Computed values

We ran binary-encounter-Bethe (BEB) theory on Hartree-Fock orbitals with an ωB97M-V threshold on gaseous AlCl3(C2H4) (name: trichloro(ethylene)aluminium) (remark: not checked against measurements) and found that its total electron-impact ionization cross section Q_ion(100 eV) is 15.7 Å², its total electron-impact ionization cross section Q_ion(200 eV) is 12.2 Å², its total electron-impact ionization cross section Q_ion(500 eV) is 6.99 Å² and its total electron-impact ionization cross section Q_ion(1000 eV) is 4.20 Å². When gaseous SiCl3(SH) (name: trichloro(sulfanyl)silane) is calculated with binary-encounter-Bethe (BEB) theory on Hartree-Fock orbitals with an ωB97M-V threshold (remark: not checked against measurements), the total electron-impact ionization cross section Q_ion(100 eV) is 14.3 Å², the total electron-impact ionization cross section Q_ion(200 eV) is 11.0 Å², the total electron-impact ionization cross section Q_ion(500 eV) is 6.26 Å² and the total electron-impact ionization cross section Q_ion(1000 eV) is 3.75 Å². We ran binary-encounter-Bethe (BEB) theory on Hartree-Fock orbitals with an ωB97M-V threshold on gaseous SbOF2 (name: difluorooxoantimony) (remark: not checked against measurements) and found that its total electron-impact ionization cross section Q_ion(100 eV) is 6.26 Å², its total electron-impact ionization cross section Q_ion(200 eV) is 5.54 Å², its total electron-impact ionization cross section Q_ion(500 eV) is 3.55 Å² and its total electron-impact ionization cross section Q_ion(1000 eV) is 2.23 Å². When gaseous TeF5 (name: tellurium pentafluoride) is calculated with binary-encounter-Bethe (BEB) theory on Hartree-Fock orbitals with an ωB97M-V threshold (remark: not checked against measurements), the total electron-impact ionization cross section Q_ion(100 eV) is 7.46 Å², the total electron-impact ionization cross section Q_ion(200 eV) is 7.05 Å², the total electron-impact ionization cross section Q_ion(500 eV) is 4.76 Å² and the total electron-impact ionization cross section Q_ion(1000 eV) is 3.05 Å².